Simulation summary

Lead incorporated on the hafnium sublattice (Pb(Hf)) in rhombohedral NbTa2HfC4 (#160) (1 in every 4 substituted) was studied in r2SCAN+rVV10, where its N(E) within ~0.4 eV of E_F equals 0.308 states/eV per atom.

Antimony incorporated on the sulfur sublattice (Sb(S)) (next to 1 Bi and 2 In) in monoclinic InBi2S4I (#12) (1 in every 24 substituted) was studied in DD-PBE0, where its theoretical maximum bandgap in the neighbourhood of the Fermi energy equals 0.710 eV, its theoretical energy separation between the highest filled and lowest empty states equals 0.626 eV, its net spin magnetization integrated over the cell equals 1 μB and its highest spin magnetic moment among all atomic sites equals 0.200 μB.

Ir8SiO15 (P1) (far pair) was studied in HISS, where its N(E) within ~0.4 eV of E_F equals 0.363 states/eV per atom.

Within optB88-vdW, tellurium incorporated on the copper sublattice (Te(Cu)) in orthorhombic HgCu2SiS4 (#31) (1 in every 8 substituted) (remark: doubtful: it includes the strain energy of another functional's geometry) is found to have a substitution energy E_sub of 2.4 eV.

a triclinic Sn3CuAu(010) slab (#2) (13.8-Å-thick slab) was studied in r2SCAN meta-GGA, where its WF equals 4.4 eV.

Within r2SCAN+SOC, sulfur incorporated on the nitrogen sublattice (S(N)) in cubic Ga2Ti3N (#213) (1 in every 4 substituted) is found to have a substitution energy E_sub of 0.8 eV.

A neutral silicon vacancy (V(Si)) (site 1 of 5) in tetragonal ordered Ge0.2Si0.8 (#119) (50-site supercell) was studied in r2SCAN meta-GGA (remark: doubtful: a label or description may not fit the structure that was computed), where its mean outward relaxation of the nearest neighbours around the defect equals -0.593 Å and its maximum atomic displacement in the host lattice equals 2.243 Å.

Within DFT-LDA, a neutral carbon vacancy (V(C)) (site 3 of 3) in orthorhombic W3Ta2C5 (#38) (30-atom cell, μ_i = μ_i(pure element)) (remark: doubtful: it includes the strain energy of another functional's geometry) is found to have a formation enthalpy of 1.7 eV.

triclinic HgCu2Br3I (#1) was studied in DFT (PBEsol), where its theoretical maximum bandgap in the neighbourhood of the Fermi energy equals 0.343 eV and its theoretical energy separation between the highest filled and lowest empty states equals 0.343 eV.

Na3Sr3As2Sb (P-62m) was studied in DD-RSH-CAM, where its theoretical electronic band gap equals 1.4 eV.

Within r2SCAN meta-GGA, neutral lithium at an interstitial site (Li(i)) in rhombohedral LaOH (#166) (24-site supercell) is found to have a maximum atomic displacement in the host lattice of 0.173 Å.

Within r2SCAN meta-GGA, a neutral gold vacancy (V(Au)) (site 1 of 4) in monoclinic Au8Pd3 (#12) (33-atom supercell, Au-rich conditions) is found to have a formation enthalpy of 0.9 eV.

Within r2SCAN meta-GGA, a rhombohedral La2PTe(11-20) slab (#160) (12.7-Å-thick slab) is found to have a specific surface energy of 1.0 J/m^2.

trigonal ZrLaSbO6 (#149) was studied in r2SCAN+D3(BJ)-ATM (remark: doubtful), where its hole effective mass (harmonic mean over directions) equals 2.109 m_e.

Within HSE06 hybrid DFT, a rhombohedral CuO2Br(11-20) slab (#166) (9.4-Å-thick slab) (remark: doubtful: it includes the strain energy of another functional's geometry) is found to have a specific surface energy of 0.3 J/m^2.

When undoped TaLaN2O (perovskite) is measured, the optical gap is 2.0 eV (powder, from absorption onset wavelength, diffuse reflectance). Within PBE0, a neutral native oxygen interstitial (O(i)) in orthorhombic TaLaN2O (#57) (40-site supercell) is found to have a theoretical maximum bandgap in the neighbourhood of the Fermi energy of 3.110 eV and a theoretical energy separation between the highest filled and lowest empty states of 3.110 eV.

Within rVV10+SOC, a tetragonal AlAuTi(110) slab (#107) (10.4-Å-thick slab) is found to have a N(E) within ~0.2 eV of E_F of 0.795 states/eV per atom.

Within DFT (PBEsol), orthorhombic AcLaBa2O4I2 (#38) is found to have a volume of 26 Å³ per atom.

tetragonal MnLaSiN (#129) was studied in HSE06 hybrid DFT, where its N(E) within ~0.4 eV of E_F equals 0.368 states/eV per atom, its spin polarisation near the Fermi level equals -19.10 % and its highest spin magnetic moment among all atomic sites equals 3.467 μB.

Within PBEsol+D3(BJ), a tetragonal ordered InP0.5As0.5(110) slab (#123) (11.1-Å-thick slab) (remark: doubtful: it includes the strain energy of another functional's geometry) is found to have a specific surface energy of 0.8 J/m^2.

tetragonal CuLiSrO2 (#115) was studied in SevenNet-0 (machine-learned potential), where its ΔE_f equals -1.7 eV atom⁻¹.

Ca2Mn3FeC4 (C2) was studied in DFT (PBEsol), where its mean interatomic distance between iron and its 4 nearest neighbouring atoms equals 1.934 Å and its mean interatomic distance between manganese and its 4 nearest neighbouring atoms equals 1.927 Å.

orthorhombic TiZr5HfSc (#38) was studied in MACE-MPA-0 (machine-learned potential), where its ΔE_f equals 0.0 eV atom⁻¹.

a tetragonal Mn2YbGe2(100) slab (#139) (7.8-Å-thick slab) was studied in PBEsol+SOC (remark: 4f moments left out), where its N(E) within ~0.2 eV of E_F equals 0.564 states/eV per atom, its highest spin magnetic moment among all atomic sites equals 2.865 μB and its largest magnitude of the atomic orbital moment μ_L equals 0.016 μB.

Within HSE06 hybrid DFT, orthorhombic Pt3Rh2La (#65) is found to have a N(E) within ~0.4 eV of E_F of 0.529 states/eV per atom.

tetragonal ordered InAs0.2Sb0.8 (#82) was studied in WC (remark: doubtful: it includes the strain energy of another functional's geometry), where its ΔE_f equals -0.1 eV atom⁻¹.

Within TPSS, neutral antisite aluminum on the indium sublattice (Al(In)) (site 3 of 4) in trigonal AlIn2P2As (#156) (48-atom cell, μ_i = μ_i(pure element)) (remark: doubtful: it includes the strain energy of another functional's geometry) is found to have a formation enthalpy of -0.9 eV.

Gold incorporated on the palladium sublattice (Au(Pd)) in trigonal PdRh2 (#164) (1 in every 9 substituted) was studied in r2SCAN meta-GGA, where its lattice parameter along the a axis equals 2.717 Å, its unit cell dimension c equals 6.666 Å, its average bond length at the dopant site (12 nearest neighbors) equals 2.752 Å and its ΔV/V (per-atom volumes) equals 0.677 %.

monoclinic Ni3Pt4WMo (#8) was studied in HISS+SOC, where its N(E) within ~0.4 eV of E_F equals 0.348 states/eV per atom.

Within r2SCAN meta-GGA, an orthorhombic Cu2BaP4(010) slab (#70) (12.6-Å-thick slab) is found to have a theoretical electronic band gap of 0.0 eV.

Within HSE06 hybrid DFT, the (101) surface of Rh4Ni (I4/mmm) (7.9 Å film) is found to have a theoretical electronic band gap of 0.0 eV.

Selenium incorporated on the antimony sublattice (Se(Sb)) (next to 1 Ga and 3 In) in trigonal Ga2InAsSb2 (#156) (1 in every 8 substituted) was studied in r2SCAN meta-GGA, where its substitution energy E_sub equals -0.6 eV.